splitting of surface-bound Ni(CH₃N(CH₃)CH₂CHN(CH₃)CH₃)Cl₂ into NiCl₂ and CH₃N(CH₃)CH₂CHN(CH₃)CH₃ adsorbates on the aluminum/nickel-terminated (110) face of NiAl / optB88-vdW//rev-vdW-DF2 (remark: the same calculation in rev-vdW-DF2 missed its lab check) / energy barrier for the surface reaction from the adsorbed initial state: 0.33 eV
Ir(CH₂CHCH₂)(CO)₃(ads) → Ir(CH₂CHCH)(CO)₃(ads) + H(ads) on Ir(111) at a CH₂CHCH₂ precoverage of 3.1 nm⁻², cell cross-section 1.61 nm^2 / r2SCAN+rVV10//rev-vdW-DF2 (remark: the same calculation in rev-vdW-DF2 missed its lab check on clean surfaces' barriers; a bond is so stretched that an adsorbate may be little more than its pieces; a ligand is bound by another atom than usual; the barrier may be far too high, as the path may not begin at the reactant's lowest pose) / energy barrier for the surface reaction from the adsorbed initial state: 0.73 eV
the reaction RuOF4* → RuOF3* + F* on Ru(0001) precovered with 13.8 Al per nm², 1.02 nm² cell / optB88-vdW//rev-vdW-DF2 (remark: the same calculation in rev-vdW-DF2 missed its lab check on clean surfaces' barriers; an adsorbed state may be short-lived; it may split as it lands; further bonds break past the saddle) / energy barrier for the surface reaction from the adsorbed initial state: 0.20 eV
the reaction MoOCl4* → MoCl4* + O* on Mo(110) precovered with 14.3 Zn per nm², 1.12 nm² cell / optB88-vdW//rev-vdW-DF2 (remark: the same calculation in rev-vdW-DF2 missed its lab check on clean surfaces' barriers; only an estimate, as no saddle converged) / energy barrier for the surface reaction from the adsorbed initial state: 1.58 eV / transition-state energy referenced to the vapor-phase reactant: -1.04 eV